Calculated properties

r²SCAN gives tetragonal W$_{15}$Pd$_3$In$_2$ (space group P4/mmm, No. 123) a net magnetic moment μ of 0.00 Bohr magnetons per atom.

r2SCAN+rVV10 predicts that cubic RhBiPo (space group P2$_1$3, No. 198) has a net magnetic moment μ of 0.00 Bohr magnetons per atom.

r2SCAN+U predicts that monoclinic KDy$_2$NiO$_5$ (space group P2$_1$/c, No. 14) (remark: 4f moments left out; the magnetic order is undecided) has a net magnetic moment μ of 0.00 Bohr magnetons per atom.

GGA-PBE gives monoclinic V$_3$Te$_4$ (space group C2/m, No. 12) a net magnetic moment μ of 0.00 Bohr magnetons per atom.